Calculated properties

compound  space group  functional  electron effective mass m* [m_e]
NaVN2  Fd-3m  r²SCAN  0.25